SnS [P63mc] (at 1.5 GPa) was studied in RPA@r2SCAN (remark: doubtful: it includes the strain energy of another functional's geometry), where its enthalpy relative to the rocksalt structure equals 226.8 meV/atom. Within MACE-MPA-0 (machine-learned potential), wurtzite InSb [P63mc] (at 1 GPa) is found to have an enthalpy relative to the rocksalt structure of -81.69 meV/atom. Within SCAN, alpha-GeSe [Pnma] (at 2 GPa) (remark: doubtful: it includes the strain energy of another functional's geometry) is found to have an enthalpy relative to the rocksalt structure of 15.01 meV/atom.